Computed values

We ran TASK on a missing Si atom close to the Si2N2O/Si(001) heterointerface (3.5 Å from interface 2 into the Si, bonded to 4 Si atoms) (remark: one site in one model; a nearby site is lower; a lower state of another sort isn't counted; includes a wider rearrangement of the stack; the carrier is trapped on other atoms nearby; not converged with the cell's size; the same calculation in HSE06 missed its lab check) and found that its transition level above valence band of Si (0/-1) is 0.64 eV.

We ran TASK on a Si dangling bond (backed by three Si, a centre of the Pb family) with added SH near the interface of (001) silicon with a Si4O5N2 overlayer (z = 0.9 Å into Si, with z = 0 at interface 1) (remark: one site in one model; one charge is only metastable; a lower structure may be missing; the passivant also bonds to other atoms; the same calculation in HSE06 missed its lab check) and found that its transition level above valence band of Si (+1/0) is -1.83 eV.

We ran HISS on interstitial H near the interface of HfO2/SiO2 on Si(110) (1.2 Å into the Si from interface 1, the upper (110) face of Si against SiO2, bonded to 1 O at charge +1, bonded to 1 Si at charge -1) (remark: one site in one model; a metastable level in HSE06; its depth differs with its charge; the same calculation in HSE06 missed its lab check) and found that its transition level above valence band of Si (+1/0) is 1.06 eV and its transition level above valence band of Si (0/-1) is 1.14 eV.

We ran HISS on interstitial H near the Si(111)/SiO2 interface (z = 5.2 Å into a-SiO2 (z = 0 at interface 1), nearest bonded atoms 1 H at q = +1 and 1 H at q = -1) (remark: one site in one model; its rebonding leaves an atom further out short of a bond; the defect moves or rebonds away from this site; the same calculation in HSE06 missed its lab check) and found that its transition level above valence band of Si (+1/0) is 0.36 eV and its transition level above valence band of Si (0/-1) is 1.27 eV.